one-shot HSE06 on r2SCAN+rVV10 orbitals and geometries predicts that a free-standing Hf0.5Zr0.5O2 slab (parent phase: monoclinic P21/c, orientation: (001), cation layers: 6) (Hf and Zr ordered in alternating planes, 1 × (O → 2 Cl) per face per 27 Å² surface cell) (remark: not checked against measurements) has a surface formation energy (mean of both faces, relative to the crystal and free HCl and H2O at 0 K) of 0.69 J m-2, an E − E_ref (ref.: bulk monoclinic P21/c with isolated HCl and H2O at 0 K) of 191.8 meV per cation, an E(parent bulk) − E(monoclinic P21/c bulk) of 0.1 meV per cation, a total-energy change per oxygen atom of the bare film replaced by 2 Cl, with uptake of HCl and release of H2O (exothermic if negative) of -1.412 eV and an ionization potential change ΔI compared with the bare slab (bulk valence band top to vacuum level, both faces averaged) of 0.72 eV.

one-shot HSE06 on r2SCAN+rVV10 orbitals and geometries gives a free-standing (011) film of 8 cation layers cut from polar orthorhombic (Pca21) HfO2 (polar axis c, with 1 × (Cl⁻ added on the positive face and H⁺ added on the negative face) per 37 Å² cell) (remark: not checked against measurements) a surface formation energy (mean of both faces, relative to the crystal and free HCl at 0 K) of 1.05 J m-2, a formation energy relative to monoclinic P21/c bulk and gas-phase HCl at 0 K of 375.3 meV per cation and an E(parent bulk) − E(monoclinic P21/c bulk) of 71.9 meV per cation.

r2SCAN+rVV10 gives a free-standing ZrO2 slab (parent phase: monoclinic P21/c, orientation: (100), cation layers: 6) (1 H2O adsorbed on each surface per 28 Å² cell) (remark: this method missed its lab check) a surface formation energy (mean of both faces, relative to the crystal and free H2O at 0 K) of 0.87 J m-2 and a ΔE_ads per H2O vs. the bare slab (exothermic if negative) of -1.876 eV.